## ordered LaCuGe₀.₅Sn₀.₅ in #187
HISS results
density of electronic states g(E) within roughly 0.4 eV on either side of the Fermi level: 0.246 states/eV per atom

## Si₄CGe₃ in #115, substitutional arsenic impurity at the germanium site (site 1 of 2), 1 in 12
HSE results
density of electronic states g(E) within roughly 0.4 eV on either side of the Fermi level: 0.122 states/eV per atom

## LiCo₂O₄ in #227, neutral lithium antisite on the cobalt site, 28-atom cell
r²SCAN results
density of electronic states g(E) within roughly 0.4 eV on either side of the Fermi level: 0.262 states/eV per atom
spin polarization ratio near the Fermi energy: -81.25 %
net μ_spin per cell: 6 μB
max. atomic spin moment ms: 0.789 μB

## Ti₆PdSb in #200, substitutional magnesium impurity at the titanium site, 16.7% Mg
r²SCAN results
density of electronic states g(E) within roughly 0.4 eV on either side of the Fermi level: 0.984 states/eV per atom

## Y₂PtGa₈ in #123, neutral carbon interstitial, 44-atom cell
r²SCAN results
density of electronic states g(E) within roughly 0.4 eV on either side of the Fermi level: 0.306 states/eV per atom

## Sr₂YAg₂ in #127, substitutional gold impurity at the silver site, 1 in 12
r²SCAN results
density of electronic states g(E) within roughly 0.4 eV on either side of the Fermi level: 0.828 states/eV per atom

## AuAg₃In₈ in #221
r²SCAN results
density of electronic states g(E) within roughly 0.4 eV on either side of the Fermi level: 0.341 states/eV per atom

## Zr2Al3 in Fdd2, In substituting for Al (10-fold site), 1 in 18
r²SCAN+SOC results
density of electronic states g(E) within roughly 0.4 eV on either side of the Fermi level: 0.524 states/eV per atom